- orthorhombic titanium vanadium silicide (TiVSi4) (Amm2), at the lattice parameters of TiNbSi4: DFT (PBE) electronic DOS in a window of about ±0.2 eV centered on the Fermi energy 0.581 states/eV per atom
- trigonal NbVS2Se2 (P3m1), at 1.5 gigapascals: optB86b-vdW electronic DOS in a window of about ±0.2 eV centered on the Fermi energy 0.654 states/eV per atom, electron spin polarization in an energy window around EF -8.24 %, largest atomic spin magnetic moment 0.773 Bohr magnetons
- rhombohedral Zr2Si3CGe4 (R3m): DFT (r2SCAN) (remark: doubtful) electronic DOS in a window of about ±0.2 eV centered on the Fermi energy 0.453 states/eV per atom
- rhombohedral In4GaN3As2 (R3m), at 20 gigapascals: DFT (PBE) electronic DOS in a window of about ±0.2 eV centered on the Fermi energy 0.298 states/eV per atom
- trigonal AuCuSn2 intermetallic (P-3m1), -1.5% strain applied along the [1-100] axis: revPBE+D3(BJ) (remark: doubtful: the k-mesh, or the interpolation on it, may be too coarse) electronic DOS in a window of about ±0.2 eV centered on the Fermi energy 0.319 states/eV per atom, average vF 11.40 10⁵ m/s
- orthorhombic hafnium tungsten nitride (Hf2WN3) (Immm), at 12 gigapascals: DFT-LDA electronic DOS in a window of about ±0.2 eV centered on the Fermi energy 0.327 states/eV per atom
- Zr5CN4 (R-3m), at 4 GPa: DFT-LDA electronic DOS in a window of about ±0.2 eV centered on the Fermi energy 0.317 states/eV per atom
- tetragonal Co2Cu intermetallic (I4/mcm): DFT (PBE) electronic DOS in a window of about ±0.2 eV centered on the Fermi energy 1.098 states/eV per atom, electron spin polarization in an energy window around EF -71.20 %, largest atomic spin magnetic moment 1.672 Bohr magnetons